* triclinic C22H18Cl2N2Pd (P-1): r2SCAN+rVV10 bulk/shear modulus ratio 2.42, longitudinal wave velocity 3.14 km/s, transverse sound velocity 1.62 km/s, average sound velocity 1.81 km/s, Debye temp. 246 K, minimum lattice thermal conductivity 0.74 W/m·K
* monoclinic Cr2HfO8Tl (P2/c): r2SCAN+U n(Tl 6s) per atom summed over filled states 1.9, centre of gravity of the occupied Tl 6s states with respect to the Fermi energy -4.16 eV, n(Tl 6p) per atom summed over filled states 0.4, centre of gravity of the occupied Tl 6p states with respect to the Fermi energy -4.87 eV, n(Cr 3d) per atom summed over filled states 3.9, centre of gravity of the occupied Cr 3d states with respect to the Fermi energy -5.73 eV
* Sr3Pd3Ga8 (Immm): DFT-r2SCAN average Bader volume of Sr 18.3 Å³, average Bader volume of Pd 21.9 Å³, average Bader volume of Ga 20.2 Å³
* CaLaRh (P3m1): r2SCAN+rVV10 avg. Im ε_inter for λ from 800 to 2500 nm 34
* orthorhombic Ag9Al2Ba3 (Immm): DFT-r2SCAN principal component of the electric field gradient at the aluminum site 2.46 ×10²¹ V/m², Al quadrupolar asymmetry parameter η_Q 0.17, Al quadrupolar coupling magnitude 8.71 MHz, highest Al NQR frequency 2.60 MHz
* monoclinic InZn (P21/m): DFT-r2SCAN plasma frequency ω_p 8.61 eV, square root of the mean-square Fermi velocity 13.9 ×10⁵ m/s, resistivity–mean free path product (ρλ) 9.55 ×10⁻¹⁶ Ω m², lowest Drude plasma frequency 7.68 eV, max. plasma freq. 9.11 eV, ρλ along the most favorable axis 8.55 ×10⁻¹⁶ Ω m²
* La2RuCu (Amm2): DFT-r2SCAN Im ε_inter at ħω = 3 eV 14, Im ε_inter at ħω = 5 eV 5.8
* tetragonal Cs4S4Ti (P42/nmc): r2SCAN+rVV10 nearest-neighbour Ti–S distance 2.27 Å, nearest-neighbour Cs–S distance 3.50 Å
* rhombohedral CaIr3Si7 (R-3c): DFT-r2SCAN mean Bader charge on calcium atoms 1.39 e, mean Bader charge on iridium atoms -1.78 e, mean Bader charge on silicon atoms 0.57 e
* orthorhombic NbSiZr (Pnma): DFT-r2SCAN avg. Im ε_inter for λ from 800 to 2500 nm 39
* C14H10FN3O (P-1): r2SCAN+rVV10 principal component of the electric field gradient at the oxygen site -12.8 ×10²¹ V/m², O quadrupolar asymmetry parameter η_Q 0.55, O quadrupolar coupling magnitude 7.95 MHz, highest O NQR frequency 2.26 MHz, principal component of the electric field gradient at the fluorine site 27.4 ×10²¹ V/m², F quadrupolar asymmetry parameter η_Q 0.14
* orthorhombic Ga2Ir3Ti (Cmmm): DFT-r2SCAN average Bader volume of Ti 8.4 Å³, average Bader volume of Ir 18.8 Å³, average Bader volume of Ga 10.3 Å³
* orthorhombic C14H10CdN6Zn (Cccm): r2SCAN+rVV10 shifted to the HSE06 gap E_onset (direct absorption, α = 1/μm) 5.26 eV, theoretical absorption edge offset above E_g 0.06 eV, E_onset (direct absorption, α = 10/μm) 5.58 eV, α_direct at λ = 589 nm 0.00 per μm, theoretical maximum power conversion efficiency of a 0.5 μm thick solar cell from direct absorption 0.0 %
* Ra2Cu2PaSe5 (C2/m): r2SCAN+rVV10 mean atomic volume 27 Å³ per atom
* cubic CuF6Fr2Rb (Fm-3m): DFT-r2SCAN principal component of the electric field gradient at the francium site 0.00 ×10²¹ V/m², principal component of the electric field gradient at the rubidium site 0.008 ×10²¹ V/m², Rb quadrupolar asymmetry parameter η_Q 0.00, Rb quadrupolar coupling magnitude 0.026 MHz, highest Rb NQR frequency 0.013 MHz, principal component of the electric field gradient at the copper site 0.00 ×10²¹ V/m²
* tetragonal Ba2IrNPd (P4/mmm): r2SCAN+rVV10 n(N 2p) per atom summed over filled states 4.2, centre of gravity of the occupied N 2p states with respect to the Fermi energy -4.69 eV
* BaSrPdIn (R3m): r2SCAN+rVV10 product of resistivity and electron mean free path along the least favourable axis 30.2 ×10⁻¹⁶ Ω m², spin polarization P of the electric current -15 %
* orthorhombic Pt4Si4Zr3 (Immm): DFT-r2SCAN Im ε_inter at ħω = 0.5 eV 62, Im ε_inter at ħω = 0.75 eV 30, Im ε_inter at ħω = 1 eV 22, Im ε_inter at ħω = 1.25 eV 22, Im ε_inter at ħω = 1.5 eV 23, Im ε_inter at ħω = 2 eV 18
* Y2ZnMnO6 (P21/c): r2SCAN+U conduction-band effective mass along b 1.6 m₀, electron effective mass along a direction 4° from the reciprocal axis c* 2.0 m₀, electron m* at 4° relative to the a axis 2.8 m₀
* orthorhombic CsS3Ta (Pnma): r2SCAN+rVV10 hole effective mass along c 1.8 m₀, hole effective mass along b 1.9 m₀, a-axis hole mass m_h,a 11 m₀
* trigonal Cl6HgPd (P-31c): r2SCAN+rVV10 electron effective mass 6.60 m₀
* Cr2CoC (Pnma): DFT-r2SCAN principal component of the electric field gradient at the chromium site 1.81 ×10²¹ V/m², Cr quadrupolar asymmetry parameter η_Q 0.56, Cr quadrupolar coupling magnitude 6.58 MHz, highest Cr NQR frequency 3.45 MHz, principal component of the electric field gradient at the cobalt site -3.79 ×10²¹ V/m², Co quadrupolar asymmetry parameter η_Q 0.82
* CoPd2 (I4/mmm): DFT-r2SCAN plasma frequency ω_p 6.50 eV, square root of the mean-square Fermi velocity 5.80 ×10⁵ m/s, resistivity–mean free path product (ρλ) 8.07 ×10⁻¹⁶ Ω m², lowest Drude plasma frequency 5.81 eV, max. plasma freq. 6.83 eV, ρλ along the most favorable axis 6.93 ×10⁻¹⁶ Ω m²
* monoclinic Ag3IrMg6 (P21/m): DFT-r2SCAN nearest-neighbour Mg–Ir distance 2.66 Å, nearest-neighbour Mg–Ag distance 2.75 Å, shortest Mg–Mg distance 2.83 Å